Calculated properties

| compound | symmetry | case | functional | result |
|---|---|---|---|---|
| Ti₂VCr₂N₅ | R3m | - | MS1 | density of states within about 0.2 eV of the Fermi level 0.292 states/eV per atom; spin polarisation near the Fermi level -15.58 %; largest spin moment on one atom 2.569 μB |
| Cd₄La₃CePd₈ | R3̄m | - | PET-OMat-S (machine-learned potential) | elastic constant C44 23.44 GPa; Poisson's ratio (Hill average) 0.332; longitudinal speed of sound in a polycrystal 3.393 km/s; transverse speed of sound in a polycrystal 1.703 km/s; elastic Debye temperature 202.4 K |
| BaCu₄Se₃ | Cmcm | -1.5% biaxial strain in the (100) plane | HSE06 | calculated band gap 0.85 eV |
| LaHg₂Tl | Fm3̄m | - | PBEsol | Poisson's ratio (Hill average) 0.390; longitudinal speed of sound in a polycrystal 2.575 km/s; transverse speed of sound in a polycrystal 1.094 km/s; elastic Debye temperature 125.0 K |